Simulation summary

With WC, we obtain for Ba3MgTe4 [Pm-3m, #221] (remark: doubtful: it includes the strain energy of another functional's geometry) an energy of mixing from BaTe and MgTe in the Fm-3m structure of 143.1 meV/atom.